DFT results

Within r2SCAN, against HSE06's band edges, a Hg dopant on a Ga site (HgGa) in cubic Sc3Ga5O12 (Ia-3d) is found to have a defect's acceptor level, above the valence-band top of 2.05 eV and a defect's deepest level, from the nearer band edge of 2.05 eV.

A Bi dopant on a Hf site (BiHf) in trigonal Hf2(CN2)N2 (P-3m1) was studied in r2SCAN, against HSE06's band edges, where its defect's acceptor level, above the valence-band top equals 0.80 eV, its defect's deepest level, from the nearer band edge equals 0.80 eV, its peak of the defect's emission equals 2.11 eV and its defect's classical barrier to capture equals 1.74 eV.

A Zn dopant on an Al site (ZnAl) in tetragonal Al4C2SeS (I-4) was studied in r2SCAN, against HSE06's band edges, where its defect's acceptor level, above the valence-band top equals 0.91 eV and its defect's deepest level, from the nearer band edge equals 0.91 eV.

Within a hydrogen-like model (on r2SCAN's band mass), a Ga dopant on a Si site (GaSi) in tetragonal CdZnSi2As4 (I-4) (remark: a hydrogen-like estimate) is found to have a defect's acceptor level, above the valence-band top of 0.03 eV and a defect's deepest level, from the nearer band edge of 0.03 eV.

A Ge dopant on a Sb site (GeSb) in orthorhombic Sr5Sb2O2 (Ima2) was studied in r2SCAN+rVV10, against HSE06's band edges, where its defect's acceptor level, above the valence-band top equals 0.83 eV and its defect's deepest level, from the nearer band edge equals 0.83 eV.

Li on Mg's site in MgTiN2 (R-3m) was studied in a hydrogen-like model (on r2SCAN's band mass) (remark: a hydrogen-like estimate), where its defect's acceptor level, above the valence-band top equals 0.00 eV and its defect's deepest level, from the nearer band edge equals 0.00 eV.

Ag on Al's site in Al2BiP (I-42d) was studied in r2SCAN+rVV10, against HSE06's band edges, where its defect's acceptor level, above the valence-band top equals 0.31 eV and its defect's deepest level, from the nearer band edge equals 0.46 eV.

An Al dopant on a Si site (AlSi) in tetragonal Zn2SnSiP4 (I-4) was studied in a hydrogen-like model (on r2SCAN's band mass) (remark: a hydrogen-like estimate), where its defect's acceptor level, above the valence-band top equals 0.04 eV and its defect's deepest level, from the nearer band edge equals 0.04 eV.

The F interstitial (F_i) in monoclinic Cu2HgSnSe3S (Cm) was studied in a hydrogen-like model (on r2SCAN's band mass) (remark: a hydrogen-like estimate), where its defect's acceptor level, above the valence-band top equals 0.07 eV and its defect's deepest level, from the nearer band edge equals 0.07 eV.

Within r2SCAN, against HSE06's band edges, interstitial O in wurtzite-stannite Cu2HgGeS4 (Pmn21) is found to have a defect's acceptor level, above the valence-band top of 1.11 eV and a defect's deepest level, from the nearer band edge of 0.07 eV.

Ag on Hg's site in cinnabar-type HgSe (P3221) was studied in r2SCAN+rVV10, against HSE06's band edges, where its defect's acceptor level, above the valence-band top equals 0.19 eV and its defect's deepest level, from the nearer band edge equals 0.19 eV.

Within r2SCAN, against HSE06's band edges, the P interstitial (P_i) in 3R β-cuprous thiocyanate is found to have a defect's acceptor level, above the valence-band top of 1.76 eV and a defect's deepest level, from the nearer band edge of 1.66 eV.

Ag on Sn's site in SnGeTe2 (Pm) was studied in a hydrogen-like model (on r2SCAN+rVV10's band mass) (remark: a hydrogen-like estimate), where its defect's acceptor level, above the valence-band top equals 0.00 eV and its defect's deepest level, from the nearer band edge equals 0.00 eV.

Within a hydrogen-like model (on r2SCAN's band mass), Li on Cd's site in Cu2CdGeTeS3 (Cm) (remark: a hydrogen-like estimate) is found to have a defect's acceptor level, above the valence-band top of 0.05 eV and a defect's deepest level, from the nearer band edge of 0.05 eV.

Within r2SCAN, against HSE06's band edges, a Cd dopant on a Ga site (CdGa) in monoclinic GaAl7N8 (Cm) is found to have a defect's acceptor level, above the valence-band top of 1.30 eV, a defect's deepest level, from the nearer band edge of 1.30 eV, a peak of the defect's emission of 3.44 eV and a defect's classical barrier to capture of 6.08 eV.

Pd on In's site in beta-InSe (P63/mmc) was studied in r2SCAN+rVV10, against HSE06's band edges, where its defect's acceptor level, above the valence-band top equals 0.50 eV, its defect's deepest level, from the nearer band edge equals 0.50 eV, its peak of the defect's emission equals 0.42 eV and its defect's classical barrier to capture equals 0.16 eV.